First-principles data

SnGe₂S₃Se₃ (P31m, trigonal), two-dimensional crystal, 3 ML / LDA (remark: doubtful: the smearing may have much effect on the result) / E_vac − E_VBM: 5.76 eV
Sb₂SeTe₂ (R3m, rhombohedral), two-dimensional crystal, 2 ML / RPBE+D3(BJ) (remark: doubtful) / E_vac − E_VBM: 4.38 eV
ordered BiSbSe₀.₅S₁.₅Te, two-dimensional crystal / HSE06@PBE (remark: doubtful) / E_vac − E_VBM: 6.07 eV
Bi2S3 (R-3m), sheet, 1 layer / r2SCAN+rVV10 / E_vac − E_VBM: 6.65 eV
P-AuBr, two-dimensional crystal, 1L nanosheet / PBE+D3(BJ) / E_vac − E_VBM: 5.34 eV
Ga₂CaP₂(112̄0) surface (P6₃/mmc, hexagonal), slab thickness = 3.9 Å / PBE+D3 / E_vac − E_VBM: 3.83 eV
stishovite (SiO₂) (P4₂/mnm, tetragonal), (100) surface, slab thickness = 4.2 Å / HSE06@PBE / E_vac − E_VBM: 10.27 eV [experiment: SiO2 (amorphous): ionisation energy 9.4 eV]
BiNaSSe(112̄0) surface (R3m, rhombohedral), slab thickness = 4.1 Å / PBE / E_vac − E_VBM: 4.81 eV
3R-MoSSe, two-dimensional crystal, 3 ML / rVV10 (remark: doubtful) / E_vac − E_VBM: 4.21 eV
ZnHg₂Te₃(010) surface (Imm2, orthorhombic), slab thickness = 20.6 Å / PBEsol / E_vac − E_VBM: 5.00 eV
AlGa₂PAs₂(112̄0) surface (P3m1, trigonal), slab thickness = 7.9 Å / SCAN / E_vac − E_VBM: 5.46 eV
SnZnBeGeP₄(100) surface (I4̄, tetragonal), slab thickness = 10.8 Å / revPBE / E_vac − E_VBM: 4.63 eV